DFT results

Q: What does r2SCAN+U give for SrMoSbO6 [P-31c]?
A: The absolute value of the spin moment μS at the Mo site (SOC included) is 0.56 μ_B.